Simulation summary

When a neutral Cd-on-Li antisite in LiCdPSe4 in I-4 (35-atom cell, from the pure elements) is calculated with DFT (r2SCAN), the formation energy is 2.39 eV.

When the (010) surface of Ni3AsS in Pmc21 (12.9 Å film) is calculated with DFT (r2SCAN), the surface energy is 0.72 J/m2.

When a neutral palladium vacancy (V(Pd)) in rhombohedral Sr2PdAl in R3m (28-atom cell) is calculated with DFT (LDA), the density of states within about 0.4 eV of the Fermi level is 0.786 states/eV per atom.

We ran HSE12s on ZnHg3S4 in P63mc (remark: doubtful: it includes the strain energy of another functional's geometry) and found that its energy of mixing from ZnS and HgS in the P63mc structure is 6.638 meV/atom.

We ran HSE12s+SOC on the tetragonal LaSc2Al3 (110) surface in P4/mmm (9.8 Å film) (remark: doubtful: it includes the strain energy of another functional's geometry) and found that its surface energy is 1.07 J/m2.

When tantalum replacing titanium (Ta(Ti)) (next to 1 Pd and 13 Ti) in tetragonal Ti4Pd in I4/mmm (1 in 20) is calculated with DFT (r2SCAN), the lattice constant a is 3.124 Å, the lattice constant c is 16.87 Å, the mean distance from the doped site to its 14 nearest neighbours is 3.010 Å and the change in volume per atom is -0.054 %.

We ran hybrid DFT (HSE06) on the (110) surface of InSb-IV in Cmcm (13.0 Å film) (remark: doubtful) and found that its density of states within about 0.2 eV of the Fermi level is 0.347 states/eV per atom.

We ran hybrid DFT (HSE06) on Sc substituting for Al (6-fold site) in δ-Al3Ni2 in P-3m1 (1 in 18) and found that its substitution energy is 0.85 eV.